[PBEsol] interfacial Zn in the Cu(111)/TaN(111) coincidence cell (rocksalt TaN terminated by Ta), one solute atom per 0.72 nm², matched at 13:9 surface cells, rotated by 13.9°, TaN strained by -2.3% and -2.3% (remark: the same calculation in r2SCAN missed its lab check; an idealized interface, with no sites tried inside the TaN; the partner has distorted; the conductor would break within itself first): Rice-Wang change in the work of separation per solute atom (negative if embrittling) (solute on the Cu fracture surface) = -0.19 eV
[HSE06 on r2SCAN geometries] amorphous 1:3:6 indium-gallium-zinc oxide, H atom (of a hydroxyl; nearest O at 0.967 and 2.54 Å; its O has Zn at 2.02 Å (which has 4 O), Ga at 2.10 Å (5 O), Zn at 2.28 Å (3 O)) at interstitial H (charge -1; as a hydroxyl; nearest metals Zn at 2.3 Å, Zn at 2.5 Å, Ga at 2.6 Å, Ga at 2.6 Å and Zn at 2.7 Å) (remark: such values missed their lab check, which had only other elements; a learned potential made the glass; it may ionize in a larger cell; metals trap two of the electrons, and in HSE06 such forms are almost never as stable as charge +1): quadrupole coupling C_Q of ²H = 0.303 MHz, field-gradient asymmetry η = 0.01
[RPBE] As at the Σ7 [-111] symmetric tilt boundary with a (321) boundary plane in bcc Mo, one solute atom per 0.93 nm² (remark: the same calculation in r2SCAN missed its lab check): segregation energy from a substitutional site in bulk Mo (negative if bound) (most stable site) = -1.13 eV
[r2SCAN+rVV10] monoclinic (P21/c) ZrO2 with Sn on 6.25% of the cation sites, clamped to the polar phase's (111) plane at 0% biaxial strain, in its own lowest orientation, one quasi-random Zr30Sn2O64 cell (remark: the monoclinic phase is strongly distorted): volume per cation site = 35.57 Å³, mean in-plane stress (positive if tensile) = 2.6 GPa